According to DD-PBE0 on HSE06 geometries, interstitial O in beta-Ga2O3 (C2/m) (charge -1, spin 1/2, about Ci symmetry, nucleus: Ga with 4 O at 1.81 to 1.86 Å, 6.06 Å from the atom with the most spin, mean of 2 alike) (remark: this charge is never the stable one; the isotropic part lacks core polarization) has an A_iso(⁶⁹Ga) of 4.27 MHz and an axial hyperfine coupling constant b of ⁶⁹Ga (with A∥ = a + 2b) of 0.51 MHz.
According to PBEsol on HSE06 geometries, Ge_{N} in α-gallium nitride (charge +1, spin 1, about C3v symmetry, nucleus: Ga with 3 N at 1.94 Å and 1 Ge at 2.26 Å, 2.26 Å from the atom with the most spin) (remark: the isotropic part lacks core polarization) has an A_iso(⁶⁹Ga) of -45.5 MHz and an axial hyperfine coupling constant b of ⁶⁹Ga (with A∥ = a + 2b) of -1.33 MHz.
According to HSE06, Cr_{Ga} in IGZO (P2/m, monoclinic) (Ga and Zn ordered in rows, charge +2, spin 1/2, about Cs symmetry, nucleus: Ga with 5 O at 1.86 to 2.10 Å, 3.33 Å from the atom with the most spin, mean of 2 alike) (remark: the isotropic part lacks core polarization) has an A_iso(⁶⁹Ga) of 6.29 MHz and an axial hyperfine coupling constant b of ⁶⁹Ga (with A∥ = a + 2b) of 0.42 MHz.